DFT results

N12 run on orthorhombic W2Si [Fddd, No. 70], (010) facet, thickness t = 8.4 Å (remark: doubtful: it includes the strain energy of another functional's geometry) finished: surface energy = 2.91 J m-2
HSEsol run on orthorhombic Zr3B4 [Immm, No. 71], (010) facet, thickness t = 8.8 Å (remark: doubtful: it includes the strain energy of another functional's geometry) finished: surface energy = 3.47 J m-2
r²SCAN run on AlBP2 [Pmn21], In substituting for Al, 1 in 8 finished: calculated largest E_g near the Fermi energy = 0.755 eV, calculated E_LUMO − E_HOMO = 0.755 eV
r²SCAN run on monoclinic Pd3AgZn [C2/m, No. 12], (001) facet, thickness t = 21.1 Å finished: density of states within about 0.2 eV of the Fermi energy = 0.363 states/eV per atom
GAM run on trigonal SrSiV2O8 [P-3, No. 147] (remark: doubtful: the cell is unstable against strain in DFT) finished: isotropic shear modulus μ (Hill approximation) = 39.99 GPa, Hill-averaged Young's modulus = 103.9 GPa, elastic constant C11 = 165.5 GPa, elastic constant C12 = 84.17 GPa, elastic constant C13 = 46.14 GPa, elastic constant C33 = 117.8 GPa
r2SCAN+SOC run on tetragonal YAu2 [I4/mmm, No. 139], (001) facet, thickness t = 17.9 Å (remark: doubtful: it includes the strain energy of another functional's geometry) finished: surface energy = 1.36 J m-2
SevenNet-0 (machine-learned potential) run on monoclinic Ti2AsPSe8 [C2/m, No. 12] (remark: doubtful: it includes the strain energy of another functional's geometry) finished: ΔE_f = -0.57 eV atom⁻¹
HSEsol run on tetragonal BaIr2As2 [I4/mmm, No. 139] finished: density of states within about 0.2 eV of the Fermi energy = 0.438 states/eV per atom
PBEsol run on cubic TiIrAl3 [Pm-3m, No. 221] finished: density of states within about 0.4 eV of the Fermi energy = 0.861 states/eV per atom, spin polarization ratio near the Fermi energy = 17.89 %, maximum local spin moment = 0.272 Bohr magnetons
r²SCAN run on CaCo2As2 [P4/nmm], (100) surface, 8.1 Å film finished: total magnetic moment per atom = 0.33 μB per atom
LDA run on rhombohedral ordered Hg0.5Zn0.5O [R-3m, No. 166] finished: V/N = 12.7 Å3/atom
PBEsol run on orthorhombic IrCo2Al4 [Cmmm, No. 65] finished: density of states within about 0.4 eV of the Fermi energy = 0.477 states/eV per atom, isotropic shear modulus μ (Hill approximation) = 94.19 GPa, Hill-averaged Young's modulus = 239.2 GPa, ν_H = 0.270, polycrystalline longitudinal sound velocity = 6.360 km/s, S-wave velocity of the polycrystalline material = 3.572 km/s